Within rev-vdW-DF2//r²SCAN+rVV10, the reaction Ru(cymene)(chd) → Ru(chd)* + cymene* (Ru(cymene)(chd) = (1,3-cyclohexadiene)(p-cymene)ruthenium) at a full inhibitor layer of aniline (bound by aniline → C6H6N* + ½ H2; 4.5 per nm²), less one molecule per cell, on bare TiN(100) surface (1.78 nm² periodic slab model) (remark: not checked against measurements; from a constrained structure, not a true saddle; the inhibitors move aside, over an unknown barrier) is found to have a saddle-point energy relative to the isolated reactants of 4.78 eV and a ΔE‡ shift of the TS level by the inhibitor (inhibited − uninhibited, best site on each) of 4.76 eV.

Within rev-vdW-DF2//r²SCAN+rVV10, the reaction C2H5S* + H2 → C2H6S + H* at a full inhibitor layer of diethyl sulfide (bound by Et2S → C2H5S* + C2H5*; 2.5 per nm²) on clean (0001) surface of ruthenium (1.57 nm² periodic slab model) (remark: r2SCAN+rVV10 missed its lab check on layers' densities and losses; the reference surface relaxed to a lower form) is found to have a saddle-point energy relative to the isolated reactants of 0.88 eV, an adsorbed-product state energy with respect to the isolated reactants of 0.78 eV, an overall reaction energy, separated reactants to separated products of 1.59 eV and a gaseous product desorption energy of 0.81 eV.

Bis(acetylacetonato)dicarbonylruthenium adsorbed on bare Mo(110) (1.54 nm² cell, gas at 10 Pa) was studied in transition-state theory on optB88-vdW//r²SCAN+rVV10 (remark: not checked against measurements; the adsorbed molecule has a nearly broken bond), where its log10 of the equilibrium fractional coverage of the molecular (non-dissociated) precursor state at 250 °C, ignoring its reactions equals 0.0.

Within rev-vdW-DF2//r²SCAN+rVV10, the reaction [C4H7O2]* + Hf(NMe2)4 → NMe2* + [C4H7O2]Hf(NMe2)3* (Hf(NMe2)4 = tetrakis(dimethylamido)hafnium) at a full inhibitor layer of butanoic acid (bound by nPrCOOH → C4H7O2* + ½ H2; 6.1 per nm²) on bare Cu(111) (1.48 nm² cell) (remark: not checked against measurements; a surface atom is drawn up, over an unknown barrier; from a constrained structure, not a true saddle) is found to have a saddle-point energy relative to the isolated reactants of 3.24 eV and an energy barrier with respect to the adsorbed state of 3.75 eV.

The reaction O-H* + Hf(MeCp)2Me(OMe) → O-Hf(MeCp)2Me* + MeOH (Hf(MeCp)2Me(OMe) = methoxo(methyl)bis(methylcyclopentadienyl)hafnium) on 4H-SiC(0001), with one OH on each top Si atom (0.98 nm² cell, gas at 10 Pa) was studied in transition-state theory on r²SCAN+rVV10 (remark: this method missed its lab check on sticking probabilities; on the hexagonally stacked one of this polytype's two terraces; with estimated vibrations), where its base-10 logarithm of the Arrhenius A factor for reaction from the adsorbed precursor state in s⁻¹ at 250 °C equals 10.4 and its log10 of the forward rate constant from the adsorbed state (s⁻¹) at 250 °C equals -5.6.

The reaction Ru(EtCp)2 → C14H17Ru* + H* (by C-H scission, with the H going to the surface's N; Ru(EtCp)2 = bis(ethylcyclopentadienyl)ruthenium) on bare cubic TaN(100), distorted (1.54 nm² periodic slab model) was studied in r²SCAN+rVV10 (remark: this method missed its lab check on barriers; a structure isn't fully relaxed; the ideal slab's distortion is peculiar to this cell), where its energy barrier with respect to the adsorbed state equals 1.34 eV and its saddle-point energy relative to the isolated reactants equals 0.15 eV.

The reaction RuCp2 → Ru(C5H5)* + C5H5* (opening one of the surface's Si-O bonds; RuCp2 = bis(cyclopentadienyl)ruthenium) on SiO2 (amorphous, 4.1 surface F per nm²) (1.45 nm² periodic slab model) was studied in ωB97M-V//r²SCAN+rVV10 (remark: not checked against measurements; one patch of a glass that a learned potential made; the slab has a lower form), where its adsorbed-product state energy with respect to the isolated reactants equals 2.62 eV.

Within transition-state theory on rev-vdW-DF2//r²SCAN+rVV10, the reaction [C2H3O2]* + Hf(MeCp)2Me2 → Me* + [C2H3O2]Hf(MeCp)2Me* (Hf(MeCp)2Me2 = dimethylbis(methylcyclopentadienyl)hafnium) at a full inhibitor layer of acetic acid (bound by AcOH → C2H3O2* + ½ H2; 7.4 per nm²) on clean (110) surface of tungsten (1.48 nm² surface unit cell, gas-phase pressure of 10 Pa) (remark: not checked against measurements; from a constrained structure, not a true saddle; its electronic state is in doubt; the final products' energy is unknown; with estimated vibrations) is found to have a log10 of net reaction events per site per second at 150 °C, disregarding competing reactions of -81.4, a log10 of net reaction events per site per second at 250 °C, disregarding competing reactions of -66.4 and a log10 of net reaction events per site per second at 350 °C, disregarding competing reactions of -56.3.

Within transition-state theory on optB88-vdW//r²SCAN+rVV10, the reaction Si-H* + PH2(tBu) → Si-PH(tBu)* + H2 (PH2(tBu) = (tert-butyl)phosphine) on Si0.5Ge0.5(100)-(2×1), with one H on each dimer atom (1.22 nm² cell, gas at 10 Pa) (remark: r2SCAN+rVV10 missed its lab check on sticking probabilities; one random arrangement of the alloy; with estimated vibrations) is found to have a log10 of net reaction events per site per second at 150 °C, disregarding competing reactions of -16.6, a log10 of net reaction events per site per second at 250 °C, disregarding competing reactions of -13.4, a log10 of net reaction events per site per second at 350 °C, disregarding competing reactions of -11.2 and a log10 of net reaction events per site per second at 450 °C, disregarding competing reactions of -9.7.

Tetraisopropoxohafnium adsorbed on a full inhibitor layer of (dimethylamino)trimethylsilane (bound by SiMe3(NMe2) + H* → SiC3H9* + C2H7N; 2.5 per nm²), less one molecule per cell, on amorphous HfO2 surface with an OH density of 6.7 nm⁻² (1.19 nm² periodic slab model) was studied in HSE06-D3(BJ)//r²SCAN+rVV10 (remark: not checked against measurements; one patch of a glass that a learned potential made), where its non-dissociative adsorption energy (negative if bound) equals -1.42 eV.

The initial uptake of (cyclopentadienyl)tris(dimethylamido)hafnium with no inhibitor on bare Cu(111) versus hydroxylated hexagonal La2O3(0001), with 10.0 OH per nm² (precursor supplied at 10 Pa) was studied in transition-state theory on rev-vdW-DF2//r²SCAN+rVV10 (no better than guessing on published processes) (remark: this method missed its lab check on sticking probabilities; first steps on ideal surfaces, not a film's selectivity; the slab has a lower form; this approach missed its lab check on selectivity; uptake on Cu(111) may be too high), where its orders of magnitude by which uptake on Cu(111) is faster than on La2O3 at 150 °C equals -0.9, its orders of magnitude by which uptake on Cu(111) is faster than on La2O3 at 250 °C equals -0.2 and its orders of magnitude by which uptake on Cu(111) is faster than on La2O3 at 350 °C equals 0.3.

Within transition-state theory on optB88-vdW//r²SCAN+rVV10, the reaction C2H5O* → C2H4 + OH* at a full inhibitor layer of ethanol (bound by EtOH + OH* → C2H5O* + H2O; 5.7 per nm²) on wurtzite CoO(0001) with 5.7 bridging OH per nm² (a model of cobalt's native oxide) (1.40 nm² cell) (remark: r2SCAN+rVV10 missed its lab check on layers' densities and losses; the initial surface has a lower form; the reference surface relaxed to a lower form; this method nearly closes the oxide's gap; with estimated vibrations) is found to have a log10(k_f/s⁻¹) at 250 °C of -5.1.

Bis(ethylcyclopentadienyl)ruthenium adsorbed on a full inhibitor layer of butylphosphonic acid (bound by BuPO3H2 + OH* → PC4H10O3* + H2O; 3.8 per nm²) on model ruthenium native oxide, disordered RuO2 on Ru(0001), OH density 3.8 per nm² (1.57 nm² periodic slab model) was studied in transition-state theory on optB88-vdW//r²SCAN+rVV10 (remark: not checked against measurements; its electronic state is in doubt; one patch of a glass that a learned potential made; with estimated vibrations), where its Arrhenius E_des for intact molecular desorption at 250 °C equals 1.01 eV, its log10 of the molecular desorption rate constant in s⁻¹ at 150 °C equals 6.2, its log10 of the molecular desorption rate constant in s⁻¹ at 250 °C equals 8.5 and its log10 of the molecular desorption rate constant in s⁻¹ at 350 °C equals 10.0.

Within ωB97M-V//r²SCAN+rVV10, the reaction Cl* + HfCp(NMe2)3 → NMe2* + Hf(C5H5)Cl(NMe2)2 (HfCp(NMe2)3 = (cyclopentadienyl)tris(dimethylamido)hafnium) on (0001) surface of β-Si3N4 bearing 6.0 chlorine atoms and 6.0 NH groups per square nanometer (1.50 nm² periodic slab model) (remark: r2SCAN+rVV10 missed its lab check on barriers) is found to have an energy barrier with respect to the adsorbed state of 2.60 eV and a saddle-point energy relative to the isolated reactants of 1.87 eV.

The reaction MoCl5 → MoCl4* + Cl* at a full inhibitor layer of bis(dimethylamino)dimethylsilane (bound by SiMe2(NMe2)2 + H* → SiC4H12N* + C2H7N; 2.0 per nm²) on amorphous MoO3 with 4.1 × 10¹⁴ OH/cm² (model of Mo native oxide) (1.46 nm² surface unit cell, gas-phase pressure of 10 Pa) was studied in transition-state theory on HSE06-D3(BJ)//r²SCAN+rVV10 (remark: not checked against measurements; a product has no bond to the surface, and might desorb; a structure isn't fully relaxed; a surface atom is drawn up, over an unknown barrier; an unconfirmed saddle; its electronic state is in doubt; one patch of a glass that a learned potential made; the product can fall back, so it assumes a further step that takes 1 s; with estimated vibrations), where its log10 of net reaction events per site per second at 250 °C, disregarding competing reactions equals -2.7, its log10 of net reaction events per site per second at 400 °C, disregarding competing reactions equals -5.3 and its log10 of net reaction events per site per second at 550 °C, disregarding competing reactions equals -7.0.

The reaction [C6H5N]H* + Ru(EtCp)2 → [C6H5N]Ru(EtCp)* + EtCpH (Ru(EtCp)2 = bis(ethylcyclopentadienyl)ruthenium) at a full inhibitor layer of aniline (bound by aniline → C6H6N* + H*; 2.7 per nm²) on Al2O3 (amorphous, bare surface) (1.11 nm² periodic slab model) was studied in optB88-vdW//r²SCAN+rVV10 (remark: not checked against measurements; one patch of a glass that a learned potential made), where its adsorbed-product state energy with respect to the isolated reactants equals 0.74 eV.